compound, case, method, remark, result
substitutional N at a site 2.1 Å below the Mo(110) surface, N relaxes off the site, rev-vdW-DF2, -, perpendicular height of nitrogen measured from the outermost atoms of the clean surface -1.13 Å; Δr(N) relative to the lattice site 1.46 Å; closest nitrogen–molybdenum contact distance 2.04 Å; q_Bader(N) -1.30 e; max. host atom displacement 0.42 Å
N in place of one Si atom 3.3 Å below the Ni/Si-terminated NiSi(010) surface, axes b < a < c, rev-vdW-DF2, -, perpendicular height of nitrogen measured from the outermost atoms of the clean surface -3.42 Å; Δr(N) relative to the lattice site 0.76 Å; closest nitrogen–silicon contact distance 1.89 Å; closest nitrogen–nickel contact distance 1.96 Å; q_Bader(N) -1.55 e; max. host atom displacement 0.41 Å
N in place of one Ti atom 4.7 Å below the Si-terminated C54-TiSi2(111) surface, "axes a < b < c, N relaxes off the site", rev-vdW-DF2, the clean surface is partly reconstructed, perpendicular height of nitrogen measured from the outermost atoms of the clean surface -3.29 Å; Δr(N) relative to the lattice site 1.81 Å; closest nitrogen–silicon contact distance 1.83 Å; closest nitrogen–titanium contact distance 2.08 Å; q_Bader(N) -2.11 e; max. host atom displacement 0.49 Å
N in place of one Ta atom 4.0 Å below the Al-terminated Al3Ta(110) surface, N relaxes off the site, rev-vdW-DF2, -, perpendicular height of nitrogen measured from the outermost atoms of the clean surface -3.98 Å; Δr(N) relative to the lattice site 1.63 Å; closest nitrogen–aluminum contact distance 1.95 Å; q_Bader(N) -2.50 e; max. host atom displacement 0.12 Å
subsurface interstitial N under the Rh(111) surface, "the most weakly bound atom of an adsorbed layer of 5.3 N atoms/nm² (3 per cell), with the others left on the surface, most stable site 2.15 to 4.3 Å deep", rev-vdW-DF2, -, perpendicular height of nitrogen measured from the outermost atoms of the clean surface -3.19 Å; closest nitrogen–rhodium contact distance 1.99 Å; distance from N to its nearest N neighbor in the adlayer 4.67 Å; q_Bader(N) -0.82 e
subsurface interstitial N under the Ir(100) surface, "1.7 N atoms/nm², most stable site up to 2.15 Å deep", rev-vdW-DF2, "the real surface reconstructs, unlike this one", perpendicular height of nitrogen measured from the outermost atoms of the clean surface -0.46 Å; closest nitrogen–iridium contact distance 1.93 Å; q_Bader(N) -0.77 e
the transition state for diffusion of N into the Al-terminated RuAl(100) surface, "1.4 N atoms/nm², between its most stable site up to 2.15 Å deep and that 2.15 to 4.3 Å deep", rev-vdW-DF2, -, perpendicular height of nitrogen measured from the outermost atoms of the clean surface -1.72 Å; closest nitrogen–aluminum contact distance 1.79 Å; closest nitrogen–ruthenium contact distance 1.89 Å; q_Bader(N) -1.35 e
N in place of one Ta atom 0.6 Å below the N-terminated ε-TaN(10-11) surface, N relaxes off the site, rev-vdW-DF2, "metastable, as the impurity lies over 1 eV lower away from the site", perpendicular height of nitrogen measured from the outermost atoms of the clean surface 0.56 Å; Δr(N) relative to the lattice site 2.07 Å; distance from the N atom to its nearest N neighbor 1.25 Å; q_Bader(N) -0.41 e; max. host atom displacement 0.21 Å
transition state for N diffusion into W(110), "the most weakly bound atom of an adsorbed layer of 5.3 N atoms/nm² (3 per cell), with the others left on the surface, between its most stable site up to 2.15 Å deep and that 2.15 to 4.3 Å deep", rev-vdW-DF2, -, perpendicular height of nitrogen measured from the outermost atoms of the clean surface -3.23 Å; closest nitrogen–tungsten contact distance 1.96 Å; distance from N to its nearest N neighbor in the adlayer 5.15 Å; q_Bader(N) -1.42 e
N in place of one Si atom in the top plane of the Mo/Si-terminated tetragonal MoSi2(110) surface, N relaxes off the site, rev-vdW-DF2, -, perpendicular height of nitrogen measured from the outermost atoms of the clean surface 0.09 Å; Δr(N) relative to the lattice site 1.14 Å; closest nitrogen–silicon contact distance 1.74 Å; closest nitrogen–molybdenum contact distance 2.16 Å; q_Bader(N) -1.65 e; max. host atom displacement 0.33 Å
N penetration TS at NiSi2(111) (Si-terminated), "2.0 N atoms/nm², between its most stable site up to 2.58 Å deep and that 2.58 to 5.16 Å deep", rev-vdW-DF2, -, perpendicular height of nitrogen measured from the outermost atoms of the clean surface -1.99 Å; closest nitrogen–silicon contact distance 1.73 Å; closest nitrogen–nickel contact distance 2.10 Å; q_Bader(N) -2.02 e
N in place of one Co atom 4.0 Å below the ferromagnetic Co(0001) surface, N relaxes off the site, rev-vdW-DF2, -, perpendicular height of nitrogen measured from the outermost atoms of the clean surface -4.86 Å; Δr(N) relative to the lattice site 1.62 Å; closest nitrogen–cobalt contact distance 1.81 Å; q_Bader(N) -0.96 e; change in the slab's magnetic moment -3.2 μB; max. host atom displacement 0.11 Å
Ta(110) with subsurface interstitial N, "1.6 N atoms/nm², most stable site up to 2.15 Å deep", rev-vdW-DF2, -, perpendicular height of nitrogen measured from the outermost atoms of the clean surface -0.99 Å; closest nitrogen–tantalum contact distance 2.00 Å; q_Bader(N) -1.69 e